DFT results

Q: What does DFT-r2SCAN give for triclinic Bi2ZnTiO6 (P1, #1) (element: O)?
A: The avg. screening shift (O 1s) is 1.10 eV.

Task: estimate the DFT-r2SCAN result for CsFeMoO5 (Pnma) (element: O).
Answer: avg. screening shift (O 1s) 1.38 eV